Simulation summary

According to DFT (r2SCAN), Al₅CuSe₈ [C2, no. 5] has a square root of the per-axis mean-square displacement (MSD) of Cu at 298 K of 0.133 angstrom, a square root of the per-axis mean-square displacement (MSD) of Al at 298 K of 0.100 angstrom and a square root of the per-axis mean-square displacement (MSD) of Se at 298 K of 0.101 angstrom. At the r2SCAN+U level, tephroite (Mn₂SiO₄) shows a square root of the per-axis mean-square displacement (MSD) of Mn at 298 K of 0.085 angstrom, a square root of the per-axis mean-square displacement (MSD) of Si at 298 K of 0.068 angstrom and a square root of the per-axis mean-square displacement (MSD) of O at 298 K of 0.084 angstrom. At the DFT (r2SCAN) level, Tb2TiO5 [Pnma] shows a square root of the per-axis mean-square displacement (MSD) of Tb at 298 K of 0.063 angstrom, a square root of the per-axis mean-square displacement (MSD) of Ti at 298 K of 0.059 angstrom and a square root of the per-axis mean-square displacement (MSD) of O at 298 K of 0.078 angstrom. At the DFT (r2SCAN) level, Cs₂CO₃ [P2₁/c, no. 14] shows a square root of the per-axis mean-square displacement (MSD) of Cs at 298 K of 0.171 angstrom, a square root of the per-axis mean-square displacement (MSD) of C at 298 K of 0.155 angstrom and a square root of the per-axis mean-square displacement (MSD) of O at 298 K of 0.214 angstrom. According to DFT (r2SCAN), Li2SeO4 [R-3] has a square root of the per-axis mean-square displacement (MSD) of Li at 298 K of 0.123 angstrom, a square root of the per-axis mean-square displacement (MSD) of Se at 298 K of 0.093 angstrom and a square root of the per-axis mean-square displacement (MSD) of O at 298 K of 0.121 angstrom. At the DFT (r2SCAN) level, Tb₄N₂Se₃ [C2/m, no. 12] shows a square root of the per-axis mean-square displacement (MSD) of Tb at 298 K of 0.075 angstrom, a square root of the per-axis mean-square displacement (MSD) of N at 298 K of 0.081 angstrom and a square root of the per-axis mean-square displacement (MSD) of Se at 298 K of 0.093 angstrom. According to DFT (r2SCAN), cubic Laves phase Co₂Zr has a square root of the per-axis mean-square displacement (MSD) of Zr at 298 K of 0.088 angstrom and a square root of the per-axis mean-square displacement (MSD) of Co at 298 K of 0.069 angstrom. According to DFT (r2SCAN), Li2GeO3 [Cmc21] has a square root of the per-axis mean-square displacement (MSD) of Li at 298 K of 0.108 angstrom, a square root of the per-axis mean-square displacement (MSD) of Ge at 298 K of 0.071 angstrom and a square root of the per-axis mean-square displacement (MSD) of O at 298 K of 0.088 angstrom. At the DFT (r2SCAN) level, NaPr₂S₂O₈F₃ [C2/c, no. 15] shows a square root of the per-axis mean-square displacement (MSD) of Na at 298 K of 0.135 angstrom, a square root of the per-axis mean-square displacement (MSD) of Pr at 298 K of 0.071 angstrom, a square root of the per-axis mean-square displacement (MSD) of S at 298 K of 0.072 angstrom, a square root of the per-axis mean-square displacement (MSD) of O at 298 K of 0.104 angstrom and a square root of the per-axis mean-square displacement (MSD) of F at 298 K of 0.102 angstrom. At the DFT (r2SCAN) level, DyAsSe [Pnma, no. 62] shows a square root of the per-axis mean-square displacement (MSD) of Dy at 298 K of 0.076 angstrom, a square root of the per-axis mean-square displacement (MSD) of As at 298 K of 0.083 angstrom and a square root of the per-axis mean-square displacement (MSD) of Se at 298 K of 0.075 angstrom. According to r2SCAN+rVV10, WTeSe [P6̄m2, no. 187] has a square root of the per-axis mean-square displacement (MSD) of W at 298 K of 0.070 angstrom, a square root of the per-axis mean-square displacement (MSD) of Te at 298 K of 0.075 angstrom and a square root of the per-axis mean-square displacement (MSD) of Se at 298 K of 0.076 angstrom. According to DFT (r2SCAN), K₃ZnNO₃Cl₄ [Pnma, no. 62] has a square root of the per-axis mean-square displacement (MSD) of K at 298 K of 0.177 angstrom, a square root of the per-axis mean-square displacement (MSD) of Zn at 298 K of 0.154 angstrom, a square root of the per-axis mean-square displacement (MSD) of N at 298 K of 0.149 angstrom, a square root of the per-axis mean-square displacement (MSD) of Cl at 298 K of 0.189 angstrom and a square root of the per-axis mean-square displacement (MSD) of O at 298 K of 0.180 angstrom.